Calculated properties

crystal & space group & system & functional & remark & incompressibility [GPa] \\
\hline
Zr2Ag2Ga3Sn & Fmmm & - & SevenNet-0 (machine-learned potential) & doubtful: it relaxed to a cell whose proportions differ from the given one's by over 8% & 92 \\
Pb$_{2}$Al$_{2}$KCs & P4mm & - & PET-MAD-S 1.6 (machine-learned potential) & - & 9 \\
CdI2-type ZrTe$_{2}$ & - & - & r2SCAN+D3(BJ) & - & 27 \\
Ti$_{4}$MoN$_{5}$ & I4/mmm & - & PBEsol & - & 314 \\
PbGeSO$_{6}$ & P312 & - & MACE-MPA-0 (machine-learned potential) & - & 117 \\
SnMnCl$_{6}$ & P312 & constrained to the MgSnCl$_{6}$ lattice & MACE-MPA-0 (machine-learned potential) & - & 30 \\
MnNi7 & P-6m2 & - & PET-OMat-S (machine-learned potential) & - & 178 \\
CoWZrSi$_{2}$ & I$\bar{4}$m2 & - & MACE-MPA-0 (machine-learned potential) & - & 165 \\
Sn$_{4}$LiNiLa$_{2}$ & Amm2 & - & PET-OMat-S (machine-learned potential) & - & 61 \\
In$_{3}$Lu & Pm$\bar{3}$m & - & LDA & - & 70 \\
Sn$_{4}$Ni$_{4}$Y$_{3}$ & Immm & - & PBEsol & - & 106 \\
W3Mo3Ni2 & P4mm & - & r2SCAN & - & 272 \\
NiPd$_{3}$Co$_{2}$ & C2/m & - & MACE-MPA-0 (machine-learned potential) & - & 176 \\
Al$_{8}$Ga$_{4}$AuPtY$_{2}$ & I4/mmm & - & SevenNet-l3i5 (machine-learned potential) & - & 93 \\
CaOF & C2/m & - & PBEsol & - & 92 \\
BiRbS$_{2}$ & R3m & - & PBEsol & - & 41 \\
AlSc$_{4}$YN$_{6}$ & P3m1 & - & r2SCAN & - & 209 \\
CoPd2PtTe6 & R-3 & - & MACE-MPA-0 (machine-learned potential) & - & 67 \\
Sc$_{2}$GeS & P3m1 & - & MACE-MPA-0 (machine-learned potential) & - & 79 \\
IrFe$_{6}$Hf & P4/mmm & - & SevenNet-0 (machine-learned potential) & doubtful: it relaxed to a cell whose proportions differ from the given one's by over 8% & 199 \\
MgAl2P2 & P63/mmc & - & MACE-MPA-0 (machine-learned potential) & - & 74 \\
Sn$_{2}$ScN$_{3}$ & P$\bar{3}$m1 & - & PET-OMAD-S (machine-learned potential) & - & 156 \\
1T-PtS$_{2}$ & P$\bar{3}$m1 & - & optB88-vdW & - & 49 \\
Mn$_{2}$Cr$_{4}$CAs & P$\bar{3}$m1 & - & PBEsol & - & 213 \\
Nb$_{4}$NaCs$_{3}$O$_{12}$ & Im$\bar{3}$m & - & SevenNet-0 (machine-learned potential) & - & 171 \\
BaPbF6 & R-3 & - & r2SCAN & - & 44 \\
Co$_{2}$PtFeMn$_{2}$ & P4mm & - & MACE-MPA-0 (machine-learned potential) & - & 182 \\
TaZrK$_{2}$O$_{6}$ & Fm$\bar{3}$m & - & MACE-MPA-0 (machine-learned potential) & - & 140 \\
CaCoNiSi2 & I-4m2 & - & PET-OMat-S (machine-learned potential) & - & 104 \\
Zn$_{4}$La$_{4}$SiGe$_{3}$ & C2 & - & r2SCAN & - & 75 \\
CuBGeS4 & I-4 & - & PBEsol & - & 68 \\
PtHfS$_{2}$Se$_{2}$ & Cm & - & optB88-vdW & - & 38 \\